Calculated properties

Task: estimate the DFT-r2SCAN result for CaSiN2 (Cmce).
Answer: electron density-of-states effective mass 1.5 mₑ, effective density of states in the conduction band at room temperature 4.5e+19 cm^-3, gap to the next-higher conduction band 0.87 eV, effective mass (holes) 0.94 mₑ, density-of-states mass m_d* for holes 1.3 mₑ and effective valence band density of states (300 K) 3.8e+19 cm^-3

Q: What does r²SCAN+rVV10 give for C17H18O (P-1)?
A: The electron density-of-states effective mass is 7.2 mₑ, the effective density of states in the conduction band at room temperature is 4.9e+20 cm^-3, the gap to the next-higher conduction band is 0.00 eV, the effective mass (holes) is 14 mₑ, the density-of-states mass m_d* for holes is 7.6 mₑ and the effective valence band density of states (300 K) is 5.3e+20 cm^-3.

Task: estimate the DFT-r2SCAN result for Sc2TlF7 (Cmmm).
Answer: electron density-of-states effective mass 3.5 mₑ, effective density of states in the conduction band at room temperature 1.6e+20 cm^-3, gap to the next-higher conduction band 0.17 eV, effective mass (holes) 4.8 mₑ, density-of-states mass m_d* for holes 4.6 mₑ and effective valence band density of states (300 K) 2.5e+20 cm^-3

Task: estimate the r²SCAN+rVV10 result for ScLiNaCl5 (C2/c).
Answer: electron density-of-states effective mass 6.0 mₑ, effective density of states in the conduction band at room temperature 3.6e+20 cm^-3, gap to the next-higher conduction band 0.07 eV, effective mass (holes) 3.1 mₑ, density-of-states mass m_d* for holes 3.7 mₑ and effective valence band density of states (300 K) 1.8e+20 cm^-3

Q: What does r²SCAN+rVV10 give for Au2Rb4SbP (Amm2)?
A: The electron density-of-states effective mass is 0.44 mₑ, the effective density of states in the conduction band at room temperature is 7.4e+18 cm^-3, the gap to the next-higher conduction band is 0.45 eV, the effective mass (holes) is 1.9 mₑ, the density-of-states mass m_d* for holes is 1.8 mₑ and the effective valence band density of states (300 K) is 5.8e+19 cm^-3.

Task: estimate the DFT-r2SCAN result for ErP3O9 (Cc).
Answer: electron density-of-states effective mass 0.54 mₑ, effective density of states in the conduction band at room temperature 1e+19 cm^-3, gap to the next-higher conduction band 1.03 eV, effective mass (holes) 7.5 mₑ, density-of-states mass m_d* for holes 10 mₑ and effective valence band density of states (300 K) 8.1e+20 cm^-3

Task: estimate the DFT-r2SCAN result for HgRb4F7 (C2/m).
Answer: electron density-of-states effective mass 16 mₑ, effective density of states in the conduction band at room temperature 1.7e+21 cm^-3, energy distance to the next-lowest conduction band with the same spin orientation 3.72 eV, effective mass (holes) 2.8 mₑ, density-of-states mass m_d* for holes 8.7 mₑ and effective valence band density of states (300 K) 6.4e+20 cm^-3

Task: estimate the r²SCAN+rVV10 result for Fr2PBr5 (I4mm).
Answer: electron density-of-states effective mass 2.0 mₑ, effective density of states in the conduction band at room temperature 7.1e+19 cm^-3, gap to the next-higher conduction band 0.66 eV, effective mass (holes) 2.1 mₑ, density-of-states mass m_d* for holes 4.8 mₑ and effective valence band density of states (300 K) 2.6e+20 cm^-3

Q: What does r²SCAN+rVV10 give for C13H9NO2 (P2_1)?
A: The electron density-of-states effective mass is 6.6 mₑ, the effective density of states in the conduction band at room temperature is 4.3e+20 cm^-3, the gap to the next-higher conduction band is 0.00 eV, the effective mass (holes) is 4.4 mₑ, the density-of-states mass m_d* for holes is 7.2 mₑ and the effective valence band density of states (300 K) is 4.8e+20 cm^-3.

Q: What does r²SCAN+rVV10 give for NaAgOsBr6 (P-31c)?
A: The electron density-of-states effective mass is 8.6 mₑ, the effective density of states in the conduction band at room temperature is 6.3e+20 cm^-3, the energy distance to the next-lowest conduction band with the same spin orientation is 0.01 eV, the effective mass (holes) is 4.8 mₑ, the density-of-states mass m_d* for holes is 5.4 mₑ and the effective valence band density of states (300 K) is 3.2e+20 cm^-3.

Task: estimate the r²SCAN+rVV10 result for Tl3CeSb2Se6 (C2/m).
Answer: electron density-of-states effective mass 0.19 mₑ, effective density of states in the conduction band at room temperature 2.1e+18 cm^-3, energy distance to the next-lowest conduction band with the same spin orientation 0.64 eV, E_CBM(opposite spin) − E_CBM 0.02 eV, density-of-states mass m_d* for holes 20 mₑ and effective valence band density of states (300 K) 2.3e+21 cm^-3

Task: estimate the r²SCAN+U result for CsFe(SO4)2 (P-3).
Answer: electron density-of-states effective mass 12 mₑ, effective density of states in the conduction band at room temperature 1e+21 cm^-3, energy distance to the next-lowest conduction band with the same spin orientation 0.01 eV, effective mass (holes) 9.3 mₑ, density-of-states mass m_d* for holes 8.1 mₑ and effective valence band density of states (300 K) 5.8e+20 cm^-3

Task: estimate the r²SCAN+U result for graftonite-type Mn3P2O8.
Answer: electron density-of-states effective mass 0.30 mₑ, effective density of states in the conduction band at room temperature 4.1e+18 cm^-3, energy distance to the next-lowest conduction band with the same spin orientation 1.26 eV, E_CBM(opposite spin) − E_CBM 0.35 eV, effective mass (holes) 3.2 mₑ and density-of-states mass m_d* for holes 4.5 mₑ

Q: What does DFT-r2SCAN give for Pb2OsO6H (Cm)?
A: The electron density-of-states effective mass is 3.4 mₑ, the effective density of states in the conduction band at room temperature is 1.6e+20 cm^-3, the energy distance to the next-lowest conduction band with the same spin orientation is 0.19 eV, the effective mass (holes) is 2.1 mₑ, the density-of-states mass m_d* for holes is 6.7 mₑ and the effective valence band density of states (300 K) is 4.3e+20 cm^-3.

Q: What does r²SCAN+U give for MgMo2O10P2 (P-1)?
A: The electron density-of-states effective mass is 6.3 mₑ, the effective density of states in the conduction band at room temperature is 4e+20 cm^-3, the energy distance to the next-lowest conduction band with the same spin orientation is 0.56 eV, the effective mass (holes) is 1.4 mₑ, the density-of-states mass m_d* for holes is 5.9 mₑ and the effective valence band density of states (300 K) is 3.6e+20 cm^-3.

Q: What does r²SCAN+rVV10 give for Na3CmCl6 (R3)?
A: The electron density-of-states effective mass is 27 mₑ, the effective density of states in the conduction band at room temperature is 3.5e+21 cm^-3, the energy distance to the next-lowest conduction band with the same spin orientation is 0.11 eV, the E_CBM(opposite spin) − E_CBM is 1.27 eV, the effective mass (holes) is 4.7 mₑ and the density-of-states mass m_d* for holes is 3.3 mₑ.

Q: What does r²SCAN+rVV10 give for In3AsSe6 (P-1)?
A: The electron density-of-states effective mass is 0.52 mₑ, the effective density of states in the conduction band at room temperature is 9.3e+18 cm^-3, the gap to the next-higher conduction band is 0.01 eV, the effective mass (holes) is 0.71 mₑ, the density-of-states mass m_d* for holes is 1.8 mₑ and the effective valence band density of states (300 K) is 6.1e+19 cm^-3.

Q: What does DFT-r2SCAN give for TlCd2InF8 (P2/m)?
A: The electron density-of-states effective mass is 0.77 mₑ, the effective density of states in the conduction band at room temperature is 1.7e+19 cm^-3, the gap to the next-higher conduction band is 2.02 eV, the effective mass (holes) is 1.6 mₑ, the density-of-states mass m_d* for holes is 2.3 mₑ and the effective valence band density of states (300 K) is 8.7e+19 cm^-3.

Q: What does r²SCAN+rVV10 give for C9H16ClCuNO8 (P-1)?
A: The electron density-of-states effective mass is 13 mₑ, the effective density of states in the conduction band at room temperature is 1.2e+21 cm^-3, the energy distance to the next-lowest conduction band with the same spin orientation is 0.01 eV, the E_CBM(opposite spin) − E_CBM is 0.74 eV, the effective mass (holes) is 31 mₑ and the density-of-states mass m_d* for holes is 6.7 mₑ.

Task: estimate the r²SCAN+rVV10 result for SnAgLaSe3 (Cmcm).
Answer: electron density-of-states effective mass 1.5 mₑ, effective density of states in the conduction band at room temperature 4.6e+19 cm^-3, gap to the next-higher conduction band 0.25 eV, effective mass (holes) 0.81 mₑ, density-of-states mass m_d* for holes 1.9 mₑ and effective valence band density of states (300 K) 6.7e+19 cm^-3

Task: estimate the DFT-r2SCAN result for Ba2YF7 (Pnma).
Answer: electron density-of-states effective mass 0.59 mₑ, effective density of states in the conduction band at room temperature 1.1e+19 cm^-3, gap to the next-higher conduction band 0.84 eV, effective mass (holes) 7.2 mₑ, density-of-states mass m_d* for holes 15 mₑ and effective valence band density of states (300 K) 1.5e+21 cm^-3

Q: What does r²SCAN+U give for MoLiFr2F6 (Fm-3m)?
A: The electron density-of-states effective mass is 4.1 mₑ, the effective density of states in the conduction band at room temperature is 2.1e+20 cm^-3, the energy distance to the next-lowest conduction band with the same spin orientation is 0.00 eV, the E_CBM(opposite spin) − E_CBM is 0.07 eV, the effective mass (holes) is 19 mₑ and the density-of-states mass m_d* for holes is 24 mₑ.

Q: What does DFT-r2SCAN give for NpCrNaO6 (C2/c)?
A: The electron density-of-states effective mass is 16 mₑ, the effective density of states in the conduction band at room temperature is 1.6e+21 cm^-3, the energy distance to the next-lowest conduction band with the same spin orientation is 0.00 eV, the E_CBM(opposite spin) − E_CBM is 0.15 eV, the effective mass (holes) is 5.0 mₑ and the density-of-states mass m_d* for holes is 3.7 mₑ.

Task: estimate the r²SCAN+U+rVV10 result for VKCl4 (I-4).
Answer: electron density-of-states effective mass 8.5 mₑ, effective density of states in the conduction band at room temperature 6.2e+20 cm^-3, energy distance to the next-lowest conduction band with the same spin orientation 0.00 eV, E_CBM(opposite spin) − E_CBM 0.83 eV, effective mass (holes) 7.1 mₑ and density-of-states mass m_d* for holes 6.9 mₑ